Task: estimate the PBEsol on r²SCAN geometries result for Rh_i in amorphous TiO2 (energetically preferred site of each cell, arithmetic mean over cells) (remark: not checked against measurements; a learned potential made the glass).
Answer: (3+/+) level relative to the valence band maximum 1.68 eV